Simulation summary

an isolated pair of neutral Ti and Au atoms, lowest electronic state found, spin-unrestricted / scalar-relativistic LDA (remark: unlike r2SCAN's) / net number of unpaired spins at a separation of 0.35 Å 1 / net number of unpaired spins at a separation of 0.5 Å 1